Simulation summary

Q: What does r2SCAN+rVV10 give for ZnCP2 (space group C2/m, No. 12)?
A: The N(E) within ~0.4 eV of EF is 0.349 states/eV per atom and the largest normal-mode wavenumber at the simulation cell's Brillouin-zone center is 1262 cm⁻¹.

Task: estimate the BEEF-vdW result for ZrTi2ZnIn2 (space group I4/mmm, No. 139).
Answer: N(E) within ~0.4 eV of EF 0.937 states/eV per atom

Task: estimate the PBEsol+SOC result for NiCo4 (space group I4/m).
Answer: N(E) within ~0.4 eV of EF 1.145 states/eV per atom, largest single-site spin moment (m_max) 1.637 μ_B and maximum absolute local orbital moment 0.073 μ_B

Task: estimate the MS1 result for CuS (space group P42/mmc).
Answer: N(E) within ~0.4 eV of EF 0.405 states/eV per atom

Q: What does r2SCAN+rVV10 give for Ag10PtAu (space group Fmmm)?
A: The N(E) within ~0.4 eV of EF is 0.262 states/eV per atom and the Ag5Pt–Ag5Au mixing energy (Pmmm endmembers as reference) is -3.039 meV atom⁻¹.

Task: estimate the HSE06 result for CoPd2Al3 (space group P4/mmm, No. 123) (remark: doubtful: it relaxed to a cell whose proportions differ from the given one's by over 8%).
Answer: N(E) within ~0.4 eV of EF 0.224 states/eV per atom, spin polarisation near the Fermi level -9.66 % and largest single-site spin moment (m_max) 1.550 μ_B

Q: What does rev-vdW-DF2 give for YRu6P4 (space group P-6m2, No. 187)?
A: The N(E) within ~0.4 eV of EF is 0.482 states/eV per atom.

Q: What does PBEsol give for SnCd5Se5Te (space group P3m1, No. 156)?
A: The N(E) within ~0.4 eV of EF is 0.160 states/eV per atom, the arithmetic mean of the Voigt and Reuss shear moduli is 27.80 GPa, the VRH Young's modulus is 73.11 GPa, the elastic stiffness c11 is 101.2 GPa, the elastic stiffness c12 is 47.06 GPa and the elastic stiffness c13 is 49.91 GPa.

Q: What does HSE06 give for Ta3Mo2Rh (space group P4/mmm, No. 123)?
A: The N(E) within ~0.4 eV of EF is 0.462 states/eV per atom.

Q: What does vdW-DF2 give for AgCuZn2 (space group Pmmn)?
A: The N(E) within ~0.4 eV of EF is 0.315 states/eV per atom.

Q: What does BLYP+SOC give for Ru6ZnGaSn4 (space group P6/mmm, No. 191)?
A: The N(E) within ~0.4 eV of EF is 1.135 states/eV per atom, the largest single-site spin moment (m_max) is 0.460 μ_B and the maximum absolute local orbital moment is 0.051 μ_B.

Task: estimate the PBEsol result for WIrNiSi3 (space group Pmm2).
Answer: N(E) within ~0.4 eV of EF 0.577 states/eV per atom and largest normal-mode wavenumber at the simulation cell's Brillouin-zone center 374.5 cm⁻¹

Q: What does HSE06 give for YRh2B2C (space group Fmmm)?
A: The N(E) within ~0.4 eV of EF is 0.227 states/eV per atom.

Task: estimate the SCAN result for BePbSb2 (space group I-42d).
Answer: N(E) within ~0.4 eV of EF 0.154 states/eV per atom

Task: estimate the HSEsol result for Sn5Ge4Pb3 (space group Cm, No. 8).
Answer: N(E) within ~0.4 eV of EF 0.099 states/eV per atom

Task: estimate the HISS result for antiperovskite Sc3InN (space group Pm-3m).
Answer: N(E) within ~0.4 eV of EF 0.394 states/eV per atom